Computed values

With r2SCAN, we obtain for the O interstitial in hexagonal gallium nitride (charge -2, C3v symmetry, local vibrational mode: the 2nd highest of 3 found about its light atoms, in a phonon gap) (remark: its lab check passed, but had no case like this) a harmonic wavenumber shift Δν on substituting ¹⁸O for ¹⁶O at the defect's oxygen site of -11.3 cm⁻¹. With r2SCAN, we obtain for the Ti–Mg complex ($\mathrm{Ti_{Si}}$–$\mathrm{Mg_{Si}}$) in 4H-silicon carbide (space group P6$_3$mc, no. 186) (4H polytype, charge 0, C1 symmetry, local vibrational mode: the 4th highest of 4, mostly of atoms other than the defect's Mg, in a phonon gap) (remark: its lab check passed, but had no case like this; the ground state's spin is unsure) a change in harmonic vibrational wavenumber when magnesium-26 replaces magnesium-24 in the defect center of -0.6 cm⁻¹. With r2SCAN, we obtain for B on Mg's site next to a vacancy of Mg in MgO (space group Fm-3m) (charge -1, Cs symmetry, local vibrational mode: the 3rd highest of 4, mainly a stretch of O-B) (remark: its lab check passed, but had no case like this) a harmonic vibrational frequency shift on substituting ¹⁰B for the defect's ¹¹B of 4.5 cm⁻¹. Calculations on the N–N complex ($\mathrm{N_{O}}$–$\mathrm{N_{O}}$) in hexagonal lanthanum oxide (charge +2, at a 6-fold site of O and a 4-fold site of O, Cs symmetry, local vibrational mode: the only one, mainly a stretch of N-N) with r2SCAN (remark: its lab check passed, but had no case like this) yield a Δω$_{harm}$ (¹⁴N → ¹⁵N at both defect N sites) of -50.1 cm⁻¹.